DFT results

When an O atom (bonded to 1 In, 2 Ga and 1 Zn; 3.19 Å from the defect) at an O vacancy holding one H (charge -1; as H on metal; the missing O was bonded to 1 In, 2 Ga and 1 Zn; nearest metals Ga at 1.8 Å, In at 2.0 Å, In at 2.2 Å, Zn at 2.5 Å and In at 3.2 Å) in In-Ga-Zn oxide (amorphous, 1:2:1 metal atomic ratio) is calculated with r²SCAN (remark: such values missed their lab check; a learned potential made the glass; the structure isn't a minimum in HSE06; metals trap two of the electrons, and in HSE06 such forms are almost never as stable as charge +1), the C_Q(¹⁷O) is 2.09 MHz and the electric field gradient asymmetry parameter is 0.45.
We ran PBEsol on r²SCAN+rVV10 geometries on a free-standing (111) film of 5 cation layers cut from polar orthorhombic (Pca21) Hf0.5Zr0.5O2 (polar axis c, Hf and Zr in alternate planes, with 1 × (O²⁻ added on the positive face and O²⁻ taken off on the negative face) per 45 Å² cell) (remark: not checked against measurements; it may have no barrier to the lower form; only metastable) and found that its vacuum level difference between the polar faces (positive minus negative) is 2.69 eV.
We ran r²SCAN on r²SCAN+rVV10 geometries on an N atom (bonded to N, and to Hf of the surface) of intact adsorbed N2O on amorphous HfO2 with 6.7 OH per nm² (coverage 0.84 per nm²) (remark: one small patch, and a learned potential made the glass; less sure, as electrons probably drifted into a level that the hole pulls down) and found that its net Bader charge of the core-ionized nitrogen atom, core-hole charge included is -0.27 e and its Bader electrons gained by the adsorbate upon core-hole creation (overestimates the charge transfer) is 0.37.
We ran RPBE on r²SCAN+rVV10 geometries on a single Mn adatom on freestanding graphene with one C vacancy, lattice expanded 6% in both in-plane directions (remark: not checked against measurements; leaving the opening costs more) and found that its through-plane migration barrier across the sheet from the landing site is 0.94 eV.
We ran PBE0-D3(BJ)//ωB97X-D3(BJ) on the gas-phase dissociative ionization e⁻ + InHMe → InMe + H⁺ + 2 e⁻ (remark: not checked against measurements) and found that its 0 K thermochemical threshold energy is 15.01 eV.
We ran rev-vdW-DF2//r²SCAN+rVV10 on the etch step (*O)2Si(CH3)2 + HF(g) + H2O(g) → (*O)SiF(CH3)2 + *OH + H2O(g) (HF breaking the Si-O back bond, with H2O as the proton's relay) on amorphous SiO2 with 4.1 Si-CH3 per nm² (at the Si that starts bonded to O at 1.64, O at 1.65, C at 1.84 and C at 1.85 Å, whose 1.65 Å bond breaks, 1.45 nm² cell) (remark: not checked against measurements; a lower adsorbed state, with the proton already passed, may exist; one patch of a glass that a learned potential made; one site of one small amorphous model) and found that its total binding energy of the two coadsorbed reactants relative to the free molecules and surface (negative if bound) is -1.07 eV.
We ran HSE06 on r²SCAN geometries on an O atom (bonded to 2 Ga and 1 Zn; 3.98 Å from the defect) at an O vacancy holding one H (charge -1; as H on metal; the missing O was bonded to 2 In and 1 Ga; nearest metals Ga at 1.8 Å, In at 2.2 Å, Zn at 2.7 Å, Ga at 3.0 Å and In at 3.2 Å) in a-InGaZnO4 (low density, 4.75 g/cc) (remark: such values missed their lab check; a learned potential made the glass; it may ionize in a larger cell; metals trap two of the electrons, and in HSE06 such forms are almost never as stable as charge +1) and found that its C_Q(¹⁷O) is 4.91 MHz.
When an In atom (neighbours O at 2.08, 2.11, 2.11, 2.14 and 2.34 Å; nearest metal In at 3.30 Å; 2.76 Å from the defect) at interstitial H (charge +1; as a hydroxyl; nearest metals Ga at 2.4 Å, In at 2.7 Å, In at 2.8 Å, Ga at 2.9 Å and Zn at 3.0 Å) in In-Ga-Zn oxide (amorphous, 2:1:1 metal atomic ratio) is calculated with HSE06 on r²SCAN geometries (remark: such values missed their lab check, which had only other elements; a learned potential made the glass), the ¹¹⁵In quadrupolar coupling constant C_Q is 219 MHz and the electric field gradient asymmetry parameter is 0.10.
When the gas-phase dissociative ionization e⁻ + MoO2(OMe) → MoO2 + OCH3⁺ (rearranged) + 2 e⁻ is calculated with B2GP-PLYP-D3(BJ)//ωB97X-D3(BJ) (remark: not checked against measurements), the 0 K thermochemical threshold energy is 11.71 eV.
We ran RPBE ΔSCF on r²SCAN+rVV10 geometries on a surface Al atom (bonded to 6 Ni and 4 Al, and to O of the adsorbate; 0.1 Å above the adsorbate-free surface's top heavy atom) beside intact adsorbed NO on bare NiAl (110) substrate (coverage = 1.08/nm2) (remark: its lab check passed, but had no case like this) and found that its XPS chemical shift of Al 2p3/2 from the substrate component is 0.60 eV.
We ran r²SCAN-D4//ωB97X-D3(BJ) on gaseous Co(NO) (name: nitrosylcobalt) (remark: not checked against measurements; a ground state's spin is unsure; lacks the spin-orbit correction; a species has a lower electronic state than the one used) and found that its EA_vert is 0.81 eV.
When gaseous SiF2I (name: difluoroiodosilyl radical) is calculated with ωB97M-V//ωB97X-D3(BJ), the adiabatic ionization energy (AIE) is 8.06 eV.
We ran r²SCAN + spin-orbit coupling on ScCuGe (space group P-62m) (r2SCAN structure) and found that its resistivity–mean free path product for transport along a, constant-λ approximation is 83.1 ×10⁻¹⁶ Ω m², its ρλ along the c axis at constant λ is 33.9 ×10⁻¹⁶ Ω m² and its ρλ (constant λ, from direction-averaged σ) is 56.0 ×10⁻¹⁶ Ω m².
We ran r²SCAN on Si-for-Co substitution at the CSL interface of B20 CoSi(001) and TiN(111) (Ti-terminated) (TiN strained 1.5% and -2.4% to fit a 6:15 surface-cell match at 0°, antisite density one per 1.15 nm²) (remark: this method missed its lab check; an idealized interface, with no sites tried inside the TiN; the host has moments that may be an artifact; the interface was relaxed in a higher electronic state; the conductor would break within itself first) and found that its change in work of separation per antisite atom from the Rice–Wang model, antisite on the CoSi fracture surface, negative for embrittlement is -0.45 eV and its change in the ideal work of separation per unit area, antisite on the CoSi fracture surface is -0.06 J m-2.
We ran RPBE//r²SCAN+rVV10 on the reaction SiHCl3(g) + H* → SiHCl2* + HCl(g) (exchange with a surface group; the two bonds swap partners) at a surface Si atom on H-covered Si(111) (1.15 nm² cell) (remark: not checked against measurements) and found that its activation energy from the adsorbed state is 2.59 eV, its relative energy of the TS (separated reactants = 0) is 2.73 eV, its reverse barrier from the adsorbed products is 1.72 eV and its largest energy rise from any state to any later state along the reaction coordinate, including product desorption is 2.73 eV.
When conversion of the ring species cyclo[CCH(O)CHCH2CHCH]* to cyclo[CCH(O)CHCHCHCH]* with release of H* onto Ir(211) is calculated with r²SCAN+rVV10//rev-vdW-DF2 (remark: not checked against measurements), the reaction energy for separately adsorbed reactants and products is -0.38 eV.